Calculated properties

[r²SCAN+rVV10//rev-vdW-DF2] reaction Ni(tmeda)Cl2(g) + SiH4(g) → Ni(s) + tmeda(g) + SiCl2(g) + 2 H2(g), tmeda: tetramethylethylenediamine (remark: this method missed its lab check, putting depositions too far uphill): electronic energy change of the reaction, ΔE = 1.50 eV, Gibbs free energy change at 200 °C for gaseous reactants and products each at 1 bar = -0.17 eV, Gibbs free energy change at 300 °C for gaseous reactants and products each at 1 bar = -0.48 eV, Gibbs free energy change at 400 °C for gaseous reactants and products each at 1 bar = -0.78 eV